SrZn2Sb2 (#164), (11-20) slab, d_slab = 9.1 Å | DFT (PBE) | electron affinity: 3.09 eV
titanium(IV) oxide (#152), (10-11) slab, d_slab = 3.9 Å | LDA+U | electron affinity: 4.52 eV; vs experiment: TiO2 (rutile, P42/mnm): electron affinity 4 eV (single crystal, derived from Au barrier height, assuming effective mass 9 m0, Au Schottky barrier)
SnZnSe2 (R3m), sheet, 2 layers | PBEsol+D3 (remark: doubtful) | electron affinity: 3.96 eV
aluminium antimonide (#216), (1 1 0) slab, d_slab = 15.2 Å | DFT (PBEsol) | electron affinity: 4.39 eV; vs experiment: electron affinity 3.65 eV (single crystal, (110) face, photoelectric threshold minus gap)